Calculated properties

| Formula | Symmetry | Case | Method | Average volume per atom [Å³/atom] |
|---|---|---|---|---|
| SrHfSb2 | R-3m | - | mBEEF | 29.7 |
| Sn3Sb4 | P-43m | at 2 GPa | DFT (r2SCAN) | 33.1 |